With r²SCAN, we obtain for CuP2 [P21/c] a magnetic moment of 0.00 μ_B/atom.

Calculations on CdCN2 [R-3m] with r²SCAN yield a magnetic moment of 0.00 μ_B/atom.